At the DFT-PBEsol level, Rh at the Co position (Rh<sub>Co</sub>) in orthorhombic NiCoZr<sub>2</sub>Sb<sub>2</sub> (Fdd2, no. 43) (substitution level 1/4) shows a substitution energy of -0.4 eV.

At the PET-MAD-S 1.6 (machine-learned potential) level, Sb at the Ge position (Sb<sub>Ge</sub>) (5-fold site) in orthorhombic AlCu<sub>4</sub>Y<sub>2</sub>Ge<sub>3</sub> (C222, no. 21) (substitution level 1/9) shows a substitution energy of 0.2 eV.

According to DFT (r2SCAN), Hf at the W position (Hf<sub>W</sub>) (next to 8 W) in tetragonal Mo<sub>2</sub>W<sub>3</sub>Nb (P4/mmm, no. 123) (substitution level 1/12) has a substitution energy of 0.0 eV.

At the DFT (LDA) level, I at the S position (I<sub>S</sub>) (next to 4 Zn) in orthorhombic ordered Cd<sub>0.2</sub>Zn<sub>0.8</sub>S<sub>0.4</sub>Se<sub>0.6</sub> (Imm2, no. 44) (substitution level 1/6) (remark: doubtful: it includes the strain energy of another functional's geometry) shows a substitution energy of 2.1 eV.